Computed values

## bare amorphous InGaZnO4 substrate, C atom (bonded to 2 O and C) of intact adsorbed acetic acid, at a coverage of 0.86/nm²
HSE06 ΔSCF on r2SCAN+rVV10 geometries results
remark: not checked against measurements; one small patch, and a learned potential made the glass; at best metastable, as a reacted form is lower; less sure, as electrons probably drifted into a level that the hole pulls down
BE(C 1s) − BE(C 1s, C bonded to 2 O and C in AcOH gas): -0.36 eV

## OH-terminated α-cristobalite SiO2(101) bearing 4.9 single Si–OH groups per square nanometer, C atom (in C3H9OSi; bonded to 3 H and O) of the adsorbed product of the step O-SiMe3* + H2O2 → O-SiMe2(OMe)* + H2O (earlier: SiMe3(NMe2) binds at O-H and loses NMe2 as HNMe2), at a coverage of 0.61/nm²
PBEsol ΔSCF on r2SCAN+rVV10 geometries results
remark: not checked against measurements; the product may have lower forms
shift in carbon 1s binding energy from its value for C bonded to 3 H and one Si in N,N-dimethyltrimethylsilylamine vapour: 2.36 eV

## clean Ru(0001), C atom (in C12H10Mo; bonded to H and 2 C, and to 2 Ru of the surface) of reacted Mo(C6H6)2 (split into C12H10Mo (on Ru) and 2 × H (on Ru)), at a coverage of 0.99/nm²
PBEsol ΔSCF on r2SCAN+rVV10 geometries results
remark: not checked against measurements; other products may be lower
core-level C 1s binding-energy shift (relative to C bonded to H, 2 C and Mo in gaseous Mo(C6H6)2, after adding the adsorbate-free surface's work function): -0.04 eV

## surface-hydroxylated m-HfO2(-111) (2.3 OH_t and 2.3 OH_br per nm²), C atom (in C5H9O2; bonded to 2 O and C) of reacted tBuCOOH (split into C5H9O2 (on Hf) and H (on O)), at a coverage of 0.76/nm²
HSE06 ΔSCF on r2SCAN+rVV10 geometries results
remark: not checked against measurements; other products may be lower; less sure, as electrons probably drifted into a level that the hole pulls down
core-level C 1s binding-energy shift (relative to C bonded to 2 O and C in gaseous tBuCOOH): -0.98 eV

## clean Mo(110), C atom (in C6H16NSi; bonded to 3 H and C; one of 4 alike) of reacted SiH3(NiPr2) (split into C6H16NSi (on Mo) and H (on Mo)), at a coverage of 0.89/nm²
r2SCAN ΔSCF on r2SCAN+rVV10 geometries results
remark: not checked against measurements; other products may be lower; a charge-transfer final state, so the main line may lie higher
vacuum-referenced C 1s binding-energy shift (work function of the adsorbate-free surface added) vs. gas-phase SiH3(NiPr2) (C bonded to 3 H and C): -1.07 eV
final-state term of the C 1s CLS (ref. C bound to 3 H and C in SiH3(NiPr2) gas, adsorbate-free surface WF added): -1.69 eV

## bare (100)-oriented silicon surface with asymmetric dimers in a primitive (2×2) pattern, C atom (in C2H5; bonded to 3 H and C) of reacted AlEt3 (split into C4H10Al (on Si) and C2H5 (on Si)), at a coverage of 0.85/nm²
r2SCAN ΔSCF on r2SCAN+rVV10 geometries results
remark: not checked against measurements; other products may be lower
C 1s XPS chemical shift vs. C bonded to 3 H and one C in gaseous triethylaluminium: -0.76 eV
initial-state part of the C 1s shift (relative to C bonded to 3 H and C in gaseous AlEt3): 0.99 eV
final-state (screening) part of the C 1s shift (relative to C bonded to 3 H and C in gaseous AlEt3): -1.75 eV

## amorphous Al2O3 with a surface OH density of 7.2 nm⁻², C atom (bonded to O and 2 C; C-O 1.27 Å, C-C 1.39 to 1.54 Å) of intact adsorbed hexafluoroacetylacetone (enol), at a coverage of 0.90/nm²
r2SCAN ΔSCF on r2SCAN+rVV10 geometries results
remark: not checked against measurements; one small patch, and a learned potential made the glass; the surface is metastable, as it has a lower form; less sure, as electrons probably drifted into a level that the hole pulls down
C 1s BE shift from the C site in an isolated Hhfac molecule coordinated to O and 2 C (adjacent non-hydrogen atoms at 1.31, 1.36 and 1.52 Å): -0.96 eV
final-state (screening) part of the C 1s shift (relative to C bonded to O and 2 C in gaseous Hhfac, 1.31, 1.36 and 1.52 Å from its heavy neighbours): -1.23 eV

## clean NiAl(110) surface, C atom (in CH3Zn; bonded to 3 H and Zn) of reacted ZnMe2 (split into CH3Zn (on Al and Ni) and CH3 (on Al and Ni)), at a coverage of 1.08/nm²
RPBE ΔSCF on r2SCAN+rVV10 geometries results
remark: not checked against measurements; other products may be lower; the hole is probably overscreened in this small cell
core-level C 1s binding-energy shift (relative to C bonded to 3 H and Zn in gaseous ZnMe2, after adding the adsorbate-free surface's work function): -1.63 eV